* NiAl7 in C2/m, neutral N interstitial, 32-atom cell: DFT-PBEsol density of states within about 0.4 eV of the Fermi level 0.361 states/eV per atom
* Pt3PdSi4 in Pm, neutral Pt vacancy (site 1 of 3), 32-atom cell: DFT-PBE density of states within about 0.4 eV of the Fermi level 0.258 states/eV per atom
* Hf₄Nb₂CN₅ in P3m1, No. 156, tin replacing niobium (next to 3 C and 3 N), with 16.7% tin: DFT-PBEsol density of states within about 0.4 eV of the Fermi level 0.292 states/eV per atom
* SrAl4 in I4/mmm: DFT-PBEsol density of states within about 0.4 eV of the Fermi level 0.293 states/eV per atom
* rutile VO₂ in P4₂/mnm, No. 136: DFT (r2SCAN) density of states within about 0.4 eV of the Fermi level 0.447 states/eV per atom, spin polarisation near the Fermi level 99.23 %, largest spin moment on one atom 0.878 μB
* HfZrN in Pmn2₁, No. 31, carbon replacing nitrogen, 1 of 8 replaced: DFT-PBEsol density of states within about 0.4 eV of the Fermi level 0.474 states/eV per atom
* Zr₂NbCN₂ in Imm2, No. 44, oxygen replacing nitrogen (site 2 of 2), 1 of 10 replaced: DFT (r2SCAN) density of states within about 0.4 eV of the Fermi level 0.332 states/eV per atom
* Pd in Fm3̄m, No. 225: revPBE (remark: doubtful) density of states within about 0.4 eV of the Fermi level 1.701 states/eV per atom
* LiC6 in P6/mmm, B substituting for C, 2.78% B: DFT (LDA) density of states within about 0.4 eV of the Fermi level 0.160 states/eV per atom
* β-Cr₂N: PBEsol+U density of states within about 0.4 eV of the Fermi level 1.005 states/eV per atom
* CSi₇ in P4̄m2, No. 115, boron replacing silicon (site 2 of 4), 1 of 28 replaced: PW91 density of states within about 0.4 eV of the Fermi level 0.116 states/eV per atom
* W₃Mo₂ in I4/mmm, No. 139, chromium replacing molybdenum, 1 of 10 replaced: DFT-PBEsol density of states within about 0.4 eV of the Fermi level 0.547 states/eV per atom
* RuCuAl₄ in R3̄m, No. 166, neutral ruthenium vacancy, periodic cell with 24 atoms: MS2 density of states within about 0.4 eV of the Fermi level 0.385 states/eV per atom
* Si₂CGe in P4̄m2, No. 115: revPBE density of states within about 0.4 eV of the Fermi level 0.188 states/eV per atom
* MoNbS₄ in P6̄m2, No. 187, neutral niobium vacancy, biaxial ε_∥ = -1.2% on (0001), 24 atoms/cell: r²SCAN+D3(BJ) density of states within about 0.4 eV of the Fermi level 0.251 states/eV per atom
* Ta2Mo in Fmmm: rSCAN density of states within about 0.4 eV of the Fermi level 0.865 states/eV per atom